formula, space group, case, theory, remark, result
hexagonal Ni₇Ti, P6̄m2, on the lattice of VNi7, DFT (LDA), doubtful, density of states within about 0.2 eV of the Fermi level 1.534 states/eV per atom; spin polarisation near the Fermi level -29.28 %
hexagonal Fe₂Ni₇, P6̄2m, -2.4% biaxial strain in the (10-10) plane, DFT-r2SCAN, -, net magnetic moment 1.1 μB/atom
trigonal S₃Se₃SnTi₂, P3m1, -0.5% uniaxial strain along [1-100], r2SCAN+rVV10, -, "density of states within about 0.2 eV of the Fermi level 0.134 states/eV per atom; energy relative to the unstrained cell 0.181 meV/atom; uniaxial stress, positive in tension -0.627 GPa"
tetragonal AuH₆LiRb₂, I4/mmm, "+1% uniaxial strain along [100], other dimensions held", PBEsol+D3, doubtful, mean electron effective mass 0.89 m_e
tetragonal CoF₄Rb₂, I4/mmm, -2% uniaxial strain along [110], DFT-r2SCAN, -, net magnetic moment 0.4 μB/atom
orthorhombic Ge₄HfPt₄Zr₂, Immm, -, PET-OMat-S (machine-learned potential), -, volume 17 Å³/atom
CdCr2VO6, R3, R3 order with 100% unlike pairs, r2SCAN+rVV10, "doubtful: the run may have ended in a false, metastable or unconverged electronic or spin state", calculated band gap 0.0 eV
orthorhombic PdSiTe, Pca2₁, -, PET-MAD-S 1.6 (machine-learned potential), -, shear modulus (Hill average) 49.88 GPa; Young's modulus (Hill average) 128.4 GPa; Poisson's ratio (Hill average) 0.287; longitudinal speed of sound in a polycrystal 4.827 km/s; transverse speed of sound in a polycrystal 2.640 km/s; elastic Debye temperature 321.5 K
trigonal MoS₆SnTa, P3m1, at 3 GPa, DFT-r2SCAN, -, density of states within about 0.2 eV of the Fermi level 0.317 states/eV per atom
orthorhombic CoCu₂O₃, Pmmn, -, DFT (LDA), doubtful: it includes the strain energy of another functional's geometry, formation energy -0.7 eV/atom
tetragonal CaCoSb₂, P4/nmm, at 8 GPa, DFT (LDA), -, calculated band gap 0.0 eV
CoRh3P4S4, R3, -, evGW@r2SCAN, -, calculated band gap 2.1 eV
tetragonal Nb₅Se₄, I4/m, "+3% biaxial strain in the (110) plane, other dimensions held", WC, -, density of states within about 0.2 eV of the Fermi level 0.590 states/eV per atom
monoclinic Ag₂AsMn₂S₆, C2/m, spins alternating (100) planes, DFT-PBEsol, -, net magnetic moment 0.0 μB/atom
tetragonal Cu₂HgS₄Sb, I4̄2m, -, DFT (LDA), doubtful: it includes the strain energy of another functional's geometry, formation energy -0.3 eV/atom
monoclinic FePSe, P2₁/c, -, DFT-HSE06, -, shortest distance from P to its first shell of neighbours 2.287 Å; longest distance from P to its first shell of neighbours 2.330 Å